First-principles data

| Formula | Symmetry | Functional | Remark | Maximum zone-center phonon frequency (no LO-TO splitting) [cm^-1] |
|---|---|---|---|---|
| SiSeH₂ | Cm | rVV10 | without LO-TO splitting | 4250 |
| Ti₂InS | R3m | PBEsol | without LO-TO splitting | 427 |